We ran LDA+U+SOC on CsGdS2 (space group P63/mmc) and found that its highest spin magnetic moment among all atomic sites is 6.829 Bohr magnetons and its largest single-atom μ_orb (magnitude) is 0.014 Bohr magnetons.

When the magnesium cadmium mercury sulfide Mg₂Cd₂HgS₅ (space group Imm2) is calculated with DFT-HSE06, the calculated energy band gap is 2.52 eV.

When Ti2MoAlC2 (space group P3m1) is calculated with DFT-r2SCAN, the ρ is 5.391 g/cc, the average nearest-neighbor distance is 2.218 Å, the unit-cell edge length a is 3.055 Å, the lattice parameter c is 18.50 Å and the Mo-site bond distance averaged over the first neighbor shell is 2.165 Å.

When NaFeO₆Cl (space group P312) is calculated with DFT-r2SCAN, the enthalpy of formation is -0.49 eV atom⁻¹.

We ran DFT-PBEsol on the calcium nickel gold nitride Ca₂NiAuN (space group P4/mmm) and found that its bulk resistivity at room temperature is 15.9 uOhm cm.

When Rb₄I₃BrF₄ (space group Amm2) (uniaxial [001] strain of +1.5%) is calculated with DFT-r2SCAN, the strain energy is 0.981 meV atom⁻¹ and the uniaxial normal stress (compression negative) is 0.691 GPa.

We ran rVV10 on HfMo₂O₈ (hafnium molybdate) (space group P3̄m1) ((0001) in-plane biaxial strain of -1.2%) and found that its strain energy is 1.533 meV atom⁻¹ and its average in-plane stress (tensile positive) is -1.273 GPa.

We ran DFT-PBEsol on the zinc cadmium tin oxide ZnCdSn₃O₈ (space group Cm) (uniaxial [010] strain of +1.5%) (remark: doubtful) and found that its mean electronic dielectric constant ε∞ is 4.501 and its n∞ (orientational average) is 2.122.